HSE06+rVV10 on r2SCAN+rVV10 geometries gives one Au atom on free-standing pristine monolayer h-BN, at 2% biaxial tension (remark: not checked against measurements) a barrier to pass through the sheet from where it lands of 8.27 eV.

r2SCAN+rVV10 gives lone nickel adatom on suspended monolayer 1H-MoS2 with one Mo vacancy and its entire first S coordination shell of six atoms also vacant (remark: not checked against measurements; the empty opening is metastable; the atom falls into the opening, which then holds it; a hop in from further out wasn't calculated; leaving the opening costs more) a barrier to pass through the sheet from where it lands of 0.00 eV.

r2SCAN+rVV10 on rev-vdW-DF2 geometries predicts that one sodium atom on an unsupported 1H-NbS2 monolayer with a pair of sulfur vacancies stacked directly above one another in the two faces (remark: not checked against measurements; a trap on the path costs more to leave; noisy, as this method makes the sheet falsely magnetic) has a barrier to pass through the sheet from where it lands of 3.07 eV.

rev-vdW-DF2 gives one magnesium atom on an unsupported 1H-TaS2 monolayer with a pair of sulfur vacancies stacked directly above one another in the two faces (remark: not checked against measurements) a barrier to pass through the sheet from where it lands of 2.29 eV.

HSE06+rVV10 on r2SCAN+rVV10 geometries predicts that lone tungsten adatom on suspended monolayer graphene with a subnanometre pore of one missing C6 ring, its 6 rim atoms replaced by oxygen (remark: not checked against measurements; assumes that the spin changes freely) has a barrier to pass through the sheet from where it lands of 1.15 eV.

r2SCAN+rVV10 gives lone copper atom on a free-standing one-layer 1H-MoS2 membrane with one missing S atom in the top face (remark: not checked against measurements) a barrier to pass through the sheet from where it lands (from above) of 4.88 eV and a barrier to pass through the sheet from where it lands (from below) of 3.93 eV.

rev-vdW-DF2 on r2SCAN+rVV10 geometries gives In/GaS monolayer with one upper-face S monovacancy (one In atom, no substrate) (remark: not checked against measurements) a barrier to pass through the sheet from where it lands (from above) of 2.54 eV and a barrier to pass through the sheet from where it lands (from below) of 2.45 eV.

r2SCAN+rVV10 gives isolated Pd atom on a suspended pristine GaS monolayer (remark: not checked against measurements; a trap on the path costs more to leave) a barrier to pass through the sheet from where it lands of 0.42 eV.

HSE06+rVV10 on r2SCAN+rVV10 geometries predicts that one Mo atom on free-standing pristine monolayer WSe2 in the 1H phase, under 6% biaxial tension (remark: not checked against measurements; may not be converged; a trap on the path costs more to leave) has a barrier to pass through the sheet from where it lands of 0.23 eV.

HSE06+rVV10 on r2SCAN+rVV10 geometries predicts that single W atom on suspended h-BN monolayer with a tetravacancy centred on one N whose 6 edge atoms are substituted by O (remark: not checked against measurements; assumes that the spin changes freely) has a barrier to pass through the sheet from where it lands of 1.31 eV.

HSE06+rVV10 on r2SCAN+rVV10 geometries predicts that one Al atom on free-standing monolayer 1H-MoS2 with two neighbouring empty S columns (remark: not checked against measurements; a trap on the path costs more to leave; leaving the opening costs more) has a barrier to pass through the sheet from where it lands of 0.56 eV.

rev-vdW-DF2 on r2SCAN+rVV10 geometries predicts that a lone Ag atom on a free-standing graphene membrane with a divacancy, 4 of its perimeter carbon atoms being replaced by O (remark: not checked against measurements) has a barrier to pass through the sheet from where it lands of 2.02 eV.

r2SCAN+rVV10 predicts that one Rh adatom on free-standing monolayer h-BN with a four-atom hole (one N and its three neighbours) whose 6 rim atoms each carry one H (remark: not checked against measurements) has a barrier to pass through the sheet from where it lands of 0.41 eV and a barrier to pass through the sheet from its deepest site of 0.47 eV.

RPBE on r2SCAN+rVV10 geometries predicts that single Pd atom on freestanding pristine monolayer MoSe2 in the 1H phase (remark: not checked against measurements) has a barrier to pass through the sheet from where it lands of 3.78 eV.

HSE06+rVV10 on r2SCAN+rVV10 geometries gives Al adatom on free-standing graphene with a divacancy (remark: not checked against measurements; a trap on the path costs more to leave; leaving the opening costs more) a barrier to pass through the sheet from where it lands of 0.47 eV.

RPBE on r2SCAN+rVV10 geometries gives one Ni atom on free-standing monolayer h-BN with a single B vacancy whose 3 rim atoms are replaced by O (remark: not checked against measurements; an electronic state is unsure; assumes that the spin changes freely) a barrier to pass through the sheet from where it lands of 0.94 eV.

RPBE on r2SCAN+rVV10 geometries predicts that one Ir atom on free-standing monolayer h-BN with a six-atom hole (one ring) whose 6 rim atoms each carry one H (remark: not checked against measurements; the top is a crossing of two electronic states; a trap on the path costs more to leave; assumes that the spin changes freely; leaving the opening costs more; this method shows no barrier at that structure) has a barrier to pass through the sheet from where it lands of -0.21 eV.

rev-vdW-DF2 predicts that one silver atom on an unsupported 1H-TaS2 monolayer with a pair of sulfur vacancies stacked directly above one another in the two faces (remark: not checked against measurements; assumes that the spin changes freely) has a barrier to pass through the sheet from where it lands of 1.68 eV.

r2SCAN+rVV10 on rev-vdW-DF2 geometries gives one lithium atom on an unsupported 1H-NbS2 monolayer with a pair of sulfur vacancies stacked directly above one another in the two faces (remark: not checked against measurements; noisy, as this method makes the sheet falsely magnetic) a barrier to pass through the sheet from where it lands of 2.95 eV.

RPBE on r2SCAN+rVV10 geometries gives Au/InSe monolayer with one upper-face Se monovacancy (one Au atom, no substrate) (remark: not checked against measurements) a barrier to pass through the sheet from where it lands (from above) of 1.64 eV and a barrier to pass through the sheet from where it lands (from below) of 0.15 eV.

rev-vdW-DF2 on r2SCAN+rVV10 geometries predicts that Cl/SiO2 (one atom on a pristine free-standing hexagonal bilayer) (remark: r2SCAN+rVV10 missed the one such barrier measured; the atom probably desorbs more easily than it passes; partly strain, at r2SCAN+rVV10's lattice constant) has a barrier to pass through the sheet from where it lands of 0.61 eV and a barrier to pass through the sheet from its deepest site of 0.75 eV.

rev-vdW-DF2 on r2SCAN+rVV10 geometries predicts that one Na atom on free-standing monolayer 1H-MoS2 with a vacancy of one Mo and all its six S neighbours (remark: not checked against measurements; the empty opening is metastable; leaving the opening costs more) has a barrier to pass through the sheet from where it lands of 0.43 eV.

HSE06+rVV10 on r2SCAN+rVV10 geometries gives one Y atom on free-standing pristine monolayer 1H-MoSe2 (remark: not checked against measurements; assumes that the spin changes freely) a barrier to pass through the sheet from where it lands of 1.16 eV.

RPBE on r2SCAN+rVV10 geometries predicts that a lone Ga atom on a free-standing graphene membrane with a divacancy, 4 of its perimeter carbon atoms being replaced by O (remark: not checked against measurements) has a barrier to pass through the sheet from where it lands of 1.77 eV.

rev-vdW-DF2 on r2SCAN+rVV10 geometries gives single Zn atom on S-deficient freestanding monolayer 1T-SnS2, one S atom removed from the top surface (remark: not checked against measurements; may not be converged; a trap on the path costs more to leave; from below, a trap on the path costs more to leave) a barrier to pass through the sheet from where it lands (from above) of 0.55 eV and a barrier to pass through the sheet from where it lands (from below) of 0.95 eV.

r2SCAN+rVV10 predicts that single Bi atom on freestanding pristine monolayer 1T-PtSe2 (remark: not checked against measurements) has a barrier to pass through the sheet from where it lands of 2.70 eV.

HSE06+rVV10 on r2SCAN+rVV10 geometries predicts that one Ru atom on free-standing monolayer 1H-MoS2 with two S vacancies, one in each face and as close as they can be, at 4% biaxial tension (remark: not checked against measurements; assumes that the spin changes freely; leaving the opening costs more) has a barrier to pass through the sheet from where it lands of 0.87 eV and a barrier to pass through the sheet from its deepest site of 0.70 eV.

RPBE on r2SCAN+rVV10 geometries predicts that one Au atom on free-standing monolayer 1T-TiS2 with one S vacancy in the upper face (remark: not checked against measurements) has a barrier to pass through the sheet from where it lands (from above) of 2.74 eV and a barrier to pass through the sheet from where it lands (from below) of 1.32 eV.

rev-vdW-DF2 on r2SCAN+rVV10 geometries predicts that isolated Sn atom on a suspended pristine GaSe monolayer (remark: not checked against measurements; may not be converged; assumes that the spin changes freely) has a barrier to pass through the sheet from where it lands of 1.39 eV.

r2SCAN+rVV10 gives lone rhenium atom on a free-standing one-layer 1H-MoS2 membrane with one missing S atom in the top face (remark: not checked against measurements; from below, a trap on the path costs more to leave; assumes that the spin changes freely) a barrier to pass through the sheet from where it lands (from above) of 3.49 eV and a barrier to pass through the sheet from where it lands (from below) of 0.86 eV.

rev-vdW-DF2 on r2SCAN+rVV10 geometries predicts that lone lead atom on a free-standing one-layer 1H-MoS2 membrane with one missing S atom in the top face (remark: not checked against measurements; assumes that the spin changes freely) has a barrier to pass through the sheet from where it lands (from above) of 7.64 eV and a barrier to pass through the sheet from where it lands (from below) of 5.75 eV.

HSE06+rVV10 on r2SCAN+rVV10 geometries gives Au adatom on a free-standing 1H-WS2 monolayer with a nearest-neighbour S divacancy in the top layer (remark: not checked against measurements) a barrier to pass through the sheet from where it lands (from above) of 5.75 eV and a barrier to pass through the sheet from where it lands (from below) of 3.44 eV.